Simulation summary

Rh5Sc2B2Sb (P4/mbm, no. 127)
functional: DFT (r2SCAN)
absorption cross section per particle volume (C_abs/V) for a small sphere immersed in water, 400 to 700 nm: 13 μm²/μm³
absorption cross section per particle volume (C_abs/V) for a small sphere immersed in water, 700 to 1350 nm: 5.3 μm²/μm³

PuHgTl2Cl6 (R3, no. 146)
functional: r2SCAN+U
magnetisation μ0M: 0.12 T

Hf2MoCo (Fm-3m)
functional: DFT (r2SCAN)
formation energy: -0.14 eV per atom

CsFeHfS3 (P-1)
functional: DFT (r2SCAN)
atomic volume: 24.8 Å³/atom

AlAgTi (Imma, no. 74)
functional: DFT (r2SCAN)
Bader partial charge averaged over Ti sites: 1.12 e
Bader partial charge averaged over Ag sites: -1.68 e
Bader partial charge averaged over Al sites: 0.56 e

Cu2CaSiS4 (I-42m, no. 121)
functional: DFT (r2SCAN)
calculated bandgap energy: 2.11 eV

Pt2MgBa2 (Immm, no. 71)
functional: DFT (r2SCAN)
density of states at the Fermi energy: 0.60 per eV per atom

AgZn2Al2 (R-3m)
functional: DFT (r2SCAN)
ρλ figure of merit along the worst transport axis: 11.6 ×10⁻¹⁶ Ω m²